Simulation summary

Formula, Symmetry, measured, Method, Remark, Result
orthorhombic AlCo2Pr2, "Immm, no. 71", -, DFT-PBE, -, shear modulus 19 GPa; Young's modulus (Y) 54 GPa
monoclinic Ba2VO(PO4)2·H2O, "Cm, no. 8", -, r2SCAN+U, -, total magnetic moment per atom 0.00 Bohr magnetons per atom
triclinic AlBeO6Re, "P1, no. 1", -, r2SCAN+rVV10, -, mean atomic volume 12.0 A^3/atom
orthorhombic Na4O4PdPt, "Pmmm, no. 47", -, DFT-r2SCAN, -, ΔEf -1.24 eV per atom
tetragonal Cu2Se4TiZn, "I-42m, no. 121", -, DFT-r2SCAN, -, crystal density 5.26 g/cm3; E_coh per atom 3.72 eV per atom
orthorhombic MnNaTe2, "I212121, no. 24", -, DFT-r2SCAN, -, mean atomic volume 31.8 A^3/atom
monoclinic Cs3Mn5O12, "Pm, no. 6", -, r2SCAN+U, -, crystal density 3.72 g/cm3
trigonal S2W, "P-3m1, no. 164", "S2W (P63/mmc): cohesive energy = 5.71 eV per atom (heats of formation); S2W (tungstenite, P63/mmc): density = 7.7325 g/cm³ (X-ray)", DFT-PBE, -, crystal density 6.55 g/cm3; energy relative to competing phases 295 meV atom⁻¹; E_coh per atom 5.37 eV per atom; N(EF) 0.39 per eV per atom
orthorhombic B2Ir2Pb, "Fddd, no. 70", -, DFT-PBE, -, crystal density 13.24 g/cm3; energy relative to competing phases 82 meV atom⁻¹; E_coh per atom 6.11 eV per atom; N(EF) 0.26 per eV per atom
monoclinic CuINa2O6, "P21/c, no. 14", -, DFT-r2SCAN, -, largest local moment 0.98 μB; saturation magnetization 0.22 T; energy gain of the FM state over the most stable alternative spin configuration 21 meV per magnetic atom
tetragonal I4MnZn, "P-42c, no. 112", -, r2SCAN+U+rVV10, -, crystal density 4.65 g/cm3
TaMoB2, Amm2, -, DFT-r2SCAN, -, ΔEf -0.71 eV per atom
α-MnS, "Fm-3m, no. 225", -, DFT-r2SCAN, -, shear modulus 47.6 GPa; Young's modulus (Y) 120 GPa
monoclinic Ag3NiO5Sb, "C2/m, no. 12", -, DFT-r2SCAN, the magnetic order is undecided, total magnetic moment per atom 0.20 Bohr magnetons per atom
hematophanite (ClFe3O8Pb4), -, -, r2SCAN+U, -, total magnetic moment per atom 0.00 Bohr magnetons per atom
rhombohedral C2TaW, "R-3m, no. 166", -, DFT-PBE, -, calculated electronic band gap 0.00 eV
tetragonal F6FeMgMn, "P42nm, no. 102", -, r2SCAN+U, -, total magnetic moment per atom 0.00 Bohr magnetons per atom
monoclinic Br4F2NbRb2, "C2/m, no. 12", -, r2SCAN+rVV10, -, ΔEf -2.15 eV per atom
tetragonal LaMgO4Y, "P4/nmm, no. 129", -, DFT-r2SCAN, -, calculated minimum direct band gap 3.45 eV
Rb2KRhF6, Fm-3m, -, DFT-r2SCAN, -, shear modulus 17 GPa; Young's modulus (Y) 44 GPa
orthorhombic Ag5S4Sb, "Cmc21, no. 36", -, r2SCAN+rVV10, -, total magnetic moment per atom 0.00 Bohr magnetons per atom
VP2O7, P21, -, r2SCAN+rVV10, -, crystal density 3.03 g/cm3; energy relative to competing phases -9 meV atom⁻¹; E_coh per atom 5.66 eV per atom
monoclinic Be2F6NaRb, "C2/c, no. 15", -, DFT-PBEsol, -, calculated electronic band gap 7.11 eV
hexagonal LaRh6Si4, "P-6m2, no. 187", -, DFT-r2SCAN, -, bulk modulus B 211 GPa
tetragonal Fe2Mn2Se5, "P-4, no. 81", -, DFT-r2SCAN, -, mean atomic volume 25.8 A^3/atom
Be2SiC2, P42/nmc, -, DFT-PBE, -, mean atomic volume 8.3 A^3/atom
Li2SrAs2, P21/m, -, HSEsol, -, crystal density 4.19 g/cm3; energy relative to competing phases 55 meV atom⁻¹
rhombohedral ReZn, "R-3m, no. 166", -, DFT-r2SCAN, -, crystal density 14.49 g/cm3; E_coh per atom 4.50 eV per atom; N(EF) 0.38 per eV per atom
hexagonal AsBaCo, "P63/mmc, no. 194", -, DFT-PBE, -, largest local moment 1.17 μB; saturation magnetization 0.21 T; spin polarization ratio at the Fermi energy (absolute value) 64 %; energy gain of the FM state over the most stable alternative spin configuration 11 meV per magnetic atom
monoclinic MnNbO4, "C2/m, no. 12", -, DFT-r2SCAN, -, total magnetic moment per atom 0.00 Bohr magnetons per atom
hexagonal Ga3Ir2NiTh3, "P-62m, no. 189", -, DFT-r2SCAN, -, bulk modulus B 131 GPa
rhombohedral ClN2Sr2Y, "R-3m, no. 166", -, DFT-r2SCAN, -, mean atomic volume 19.5 A^3/atom